NbGaSi(010) slab (Fdd2) | r2SCAN | work function 3.8 eV
ZrIrAs(112) slab (Pnma) | r2SCAN | work function 4.2 eV
Ti2MoIr(211) slab (Fm-3m) | LDA | work function 4.2 eV
Mo2Co3Si(11-22) slab (P63/mmc) | r2SCAN | work function 4.4 eV